DFT results

rhombohedral Ba1 O8 S2 V1 [R-3] by r2SCAN+U => root mean square atomic displacement (O, ∥ c, 298 K) 0.111 angstrom, root-mean-square displacement of oxygen perpendicular to the c axis at 298 K 0.099 angstrom
tetragonal Ba3 F1 Ga1 O4 [I4/mcm] by r²SCAN => root mean square atomic displacement (Ba, ∥ c, 298 K) 0.095 angstrom, root-mean-square displacement of barium perpendicular to the c axis at 298 K 0.102 angstrom, root mean square atomic displacement (Ga, ∥ c, 298 K) 0.064 angstrom, root-mean-square displacement of gallium perpendicular to the c axis at 298 K 0.082 angstrom, root mean square atomic displacement (O, ∥ c, 298 K) 0.096 angstrom, root-mean-square displacement of oxygen perpendicular to the c axis at 298 K 0.131 angstrom
monoclinic Hf1 S6 Zr1 [Pm] by r2SCAN+rVV10 => rms vibrational amplitude of Hf in the a direction at 298 K 0.084 angstrom, root-mean-square displacement of hafnium atoms along b at 298 K 0.065 angstrom, root mean square atomic displacement (Hf, ∥ c, 298 K) 0.084 angstrom, rms vibrational amplitude of Zr in the a direction at 298 K 0.081 angstrom, root-mean-square displacement of zirconium atoms along b at 298 K 0.065 angstrom, root mean square atomic displacement (Zr, ∥ c, 298 K) 0.085 angstrom
rhombohedral Ba1 Co1 O8 P2 [R-3] by r2SCAN+U => root mean square atomic displacement (O, ∥ c, 298 K) 0.098 angstrom, root-mean-square displacement of oxygen perpendicular to the c axis at 298 K 0.081 angstrom